Simulation summary

formula; symmetry; functional; remark; highest zone-center phonon [cm⁻¹]
Mg2Zn3Te2O3; P1; MACE-MPA-0 (machine-learned potential); without LO-TO splitting; 448